| formula | space group | system | method | remark | substitution energy [eV] |
|---|---|---|---|---|---|
| Ni2O4Si spinel | - | Fe_Ni, sublattice concentration 1/8 | BEEF-vdW | doubtful: it includes the strain energy of another functional's geometry | -0.52 |
| Cu3AsS4 | I-42m | Al substituting for Cu (site 1 of 2), 1 in 12 | PBEsol | - | -1.09 |
| As2O3 | - | Si_As (site 2 of 2) in a sheet, sublattice concentration 1/8 | LDA | doubtful: it includes the strain energy of another functional's geometry | -1.26 |
| La2Sc3 | R-3m | Lu_Sc (next to 3 La and 9 Sc), sublattice concentration 1/21 | r2SCAN | - | -0.04 |
| φ-AgIn2 | I4/mcm | Co substituting for Ag, 1 in 8 | AM05 | doubtful: it includes the strain energy of another functional's geometry | 0.56 |
| HfPtSi | Pnma | Sb substituting for Si, 1 in 8 | HSE06 | doubtful: it includes the strain energy of another functional's geometry | 1.82 |
| Mo2V2S5Te3 | Cm | Sb substituting for Te (site 3 of 3), 1 in 6 | vdW-DF2 | doubtful: it includes the strain energy of another functional's geometry | 0.45 |
| Cd3ZnSe3Te | Pm | Hg substituting for Zn, 1 in 4 | PBEsol | - | 0.79 |
| AlFe3 | Fm-3m | Ni_Al, sublattice concentration 1/8 | PBEsol | - | 1.13 |
| Y2Pd9Te | P4/mmm | Bi substituting for Y, 1 in 4 | r2SCAN+SOC | doubtful: it includes the strain energy of another functional's geometry | 2.90 |
| As4CaCo6 | P-6m2 | Ir_Co (11-fold site), sublattice concentration 1/18 | MACE-MPA-0 (machine-learned potential) | - | 0.07 |
| CMoNNb | P-6m2 | Sb_Mo, sublattice concentration 1/8 | PBEsol | - | 5.46 |